Calculated properties

SG4 gives V substituting for Nb in NbNi5 in F-43m (1 in 4) a substitutional energy of 1.12 eV.